First-principles data

Nb diffusion along the Σ7 (21-30)[0001] symmetric tilt grain boundary in hcp Ru; PBEsol (remark: the same calculation in r2SCAN missed its lab check); Ea along [4-510], with any defect formation energy included 4.47 eV
Al diffusion along the Σ13 (510)[001] symmetric tilt grain boundary in fcc Cu; PBEsol (remark: the same calculation in r2SCAN missed its lab check); Ea along [001], with any defect formation energy included 0.79 eV; Ea along [1-50], with any defect formation energy included 1.97 eV